Calculated properties

When Al1 O6 Si1 Ta1 [P4₂nm, No. 102] is calculated with MPB, on r2SCAN with the gap of HSE06, the short-wavelength limit of anomalous group-velocity dispersion in a waveguide is 570 nm.
When As7 B55 Be1 Si7 [P1, No. 1] is calculated with MPB, on r2SCAN+rVV10 with the gap of HSE06 (remark: the shortest wavelength that was tried), the short-wavelength limit of anomalous group-velocity dispersion in a waveguide is 626 nm.